At the DFT (LDA) level, ordered Sn0.2Ge0.8Se0.2Te0.8 (Cm, monoclinic) (remark: doubtful) shows an electron band mass of 0.32 m0.
At the DFT-PBEsol level, ScInO3 (R3c) (-1.5% biaxial strain in the (10-10) plane) shows a unit-cell edge length c of 14.22 Å, a crystal density of 5.748 g cm⁻³, an average distance from each atom to its closest neighbor of 2.062 Å, a shortest O–X distance (X in the first shell) of 2.041 Å, a maximum distance from O to its first-shell neighbors of 2.282 Å and a relative change in the (10-10) interplanar spacing of 1.441 %.